- orthorhombic Hf₀.₅Zr₀.₅O₂(100) film on an amorphous SiO₂ substrate, Si atom (bonded to 1 H at 1.42 Å and 3 O at 1.61 to 1.66 Å; bonded to the added H; 1.1 Å into the amorphous SiO2 from the interface) at an O vacancy with added 2 H (charge 0; 0.3 Å into the amorphous SiO2 from the interface) in a stack: HSE06 (remark: one small model of the interface; the alloy is an ordered stand-in; atoms move off their sites) ground-state IAO charge of Si 1.52 e
- Si₃N₄/GaN stack with interfaces on the polar GaN faces, Si atom (bonded to 4 N at 1.70 to 1.78 Å; 3.4 Å from the defect's centre; 3.2 Å into the amorphous Si3N4 from the interface at the N face (000-1) of GaN) at an N vacancy (charge +1; 4.0 Å into the amorphous Si3N4 from the interface at the N face (000-1) of GaN) in a stack: HSE06 (remark: one small model of the interface) ground-state IAO charge of Si 1.45 e
- Si(001) with an overlayer of SiO₂, Si atom (bonded to 4 Si at 2.35 to 2.54 Å; 4.2 Å from the defect's centre; 6.6 Å into the Si from the other interface) at interstitial H (charge -1; 8.9 Å into the Si from the interface) in a stack: HSE06 (remark: one small model of the interface) ground-state IAO charge of Si -0.13 e
- 4H-SiC(11-20) surface covered with nitrided SiO₂, Si atom (bonded to 1 O at 1.64 Å, 2 N at 1.76 to 1.77 Å and 1 C at 1.85 Å; 3.5 Å from the defect's centre; 0.8 Å into the 4H-SiC from the interface) at interstitial H (charge -1; 3.8 Å into the 4H-SiC from the interface) in a stack: HSE06 (remark: one small model of the interface) ground-state IAO charge of Si 1.47 e
- Si(001)/SiO₂/HfO₂ stack, Si atom (bonded to 1 F at 1.60 Å, 1 O at 1.62 Å and 2 Si at 2.33 to 2.34 Å; bonded to the added F; 0.5 Å into the Si from the Si/SiO2 interface at the channel's lower face) at a Si dangling bond (backed by two Si and one O) with added F (charge 0; 0.1 Å into the amorphous SiO2 from the Si/SiO2 interface at the channel's lower face) in a stack: HSE06 (remark: one small model of the interface) ground-state IAO charge of Si 1.15 e
- SiO2 on Si0.75Ge0.25(001) strained to Si, Si atom (bonded to 1 H at 1.48 Å, 2 O at 1.64 to 1.65 Å and 1 Si at 2.31 Å; bonded to the added H; 0.2 Å into the Si0.75Ge0.25 from the interface) at interstitial H (charge 0; spin moment 1 μB; 0.6 Å into the amorphous SiO2 from the interface) in a stack: HSE06 (remark: one small model of the interface; the alloy is an ordered stand-in; includes a wider rearrangement of the stack) ground-state IAO charge of Si 1.13 e
- SiO₂-on-Si₃N₄ structure, Si atom (bonded to 4 N at 1.69 to 2.03 Å; 2.9 Å from the defect's centre; 5.2 Å into the amorphous Si3N4 from the other interface) at an N vacancy (charge +1; 5.8 Å into the amorphous Si3N4 from the interface) in a stack: HSE06 (remark: one small model of the interface; atoms move off their sites; a lower structure may be missing) ground-state IAO charge of Si 1.46 e